Computed values

Formula & Symmetry & System & Method & Remark & Result \\
\hline
SiHBr$_{2}$* → SiHBr* + Br* on Mo(111) & - & - & harmonic transition-state theory on RPBE//rev-vdW-DF2 & a reactant or product has no intact minimum; further bonds break past the saddle & log10 of the forward rate constant in s⁻¹ at 200 °C 11.3; log10 of the forward rate constant in s⁻¹ at 300 °C 11.5; log10 of the forward rate constant in s⁻¹ at 400 °C 11.7 \\
MgO & Fm-3m & Cu on Mg's site, in its lowest form at each charge & HSE06 & the supercell may bias an open shell's anisotropy; not checked against measurements & shift of the defect formation energy on -1.5% hydrostatic volume change, q = +1, Fermi level pinned at the valence band maximum -20 meV; shift of the defect formation energy on +1.5% hydrostatic volume change, q = +1, Fermi level pinned at the valence band maximum 20 meV; strain-induced change in formation energy of the defect in charge state +1 with the Fermi level at the valence band maximum, most favourable orientation, (001) biaxial strain of -2% 13 meV; strain-induced change in formation energy of the defect in charge state +1 with the Fermi level at the valence band maximum, most favourable orientation, (001) biaxial strain of +2% 62 meV; strain-induced shift in formation energy for the lowest-energy defect orientation, uniaxial stress along [110], -1% strain, q = +1, E$_{F}$ = E$_{VBM}$ 23 meV; strain-induced shift in formation energy for the lowest-energy defect orientation, uniaxial stress along [110], +1% strain, q = +1, E$_{F}$ = E$_{VBM}$ 53 meV \\